DFT results

Al substituting for Si (next to 6 Ni and 2 Si) in Ni4GeSi3 (space group Cmc21) (8.33% Al) was studied in DFT (PBEsol), where its density of states within about 0.4 eV of the Fermi energy equals 0.271 states/eV per atom.
Within PET-OMat-S (machine-learned potential), Pd2Au3Sn2 (space group C2/m) is found to have a volume per atom of 18.7 Å3/atom.